Pca2_1 Hf0.5Zr0.5O2 (100) slab in vacuum (8 cation layers), P ∥ c, alternating Hf/Zr planes, unpassivated
functional: HSE06 on r2SCAN+rVV10 geometries
remark: not checked against measurements
surface energy σ (mean of both faces): 1.46 J/m^2
relative energy ΔE referenced to monoclinic P21/c bulk: 356.0 meV per cation
energy of the parent bulk crystal relative to the bulk monoclinic (P21/c) phase: 66.5 meV per cation
electron potential energy in vacuum outside the positive polar surface minus that outside the negative one: -0.30 eV

Pca2_1 HfO2 (001) slab in vacuum (8 cation layers), polar along c, added OH⁻/H⁺ ion pairs at 1 per 26 Å² cell, anion on the positive face and cation on the negative
functional: r2SCAN on r2SCAN+rVV10 geometries
remark: not checked against measurements
surface energy σ (mean of both faces, relative to the crystal and free H2O at 0 K): 1.37 J/m^2
energy with respect to the bulk monoclinic (P21/c) phase and isolated H2O at 0 K: 341.7 meV per cation
energy of the parent bulk crystal relative to the bulk monoclinic (P21/c) phase: 61.7 meV per cation

m-ZrO2 (111) slab in vacuum (P21/c, 5 cation layers), 2 Cl in place of one O, substitution density 1 per 49 Å² on each surface
functional: PBEsol on r2SCAN+rVV10 geometries
remark: not checked against measurements
surface energy σ (mean of both faces, relative to the crystal and free HCl and H2O at 0 K): 0.82 J/m^2
excess energy over the bulk monoclinic (P21/c) polymorph and free HCl and H2O molecules at 0 K: 253.5 meV per cation
ΔE per O → 2 Cl exchange vs. the bare slab (HCl in, H2O out, negative if favorable): -1.422 eV
abs(E_vac(top face) − E_vac(bottom face)): 0.34 eV

isolated slab of 6 cation layers cleaved from bulk brookite TiO2 parallel to (100), HF adsorbed on both surfaces at 1 per 28 Å² each, indexed to lattice parameters 9.2, 5.4 and 5.1 Å
functional: LDA on r2SCAN+rVV10 geometries
remark: not checked against measurements
surface energy σ (mean of both faces, relative to the crystal and free HF at 0 K): 0.15 J/m^2
reaction energy per HF taken up by the bare film (negative if exothermic): -1.850 eV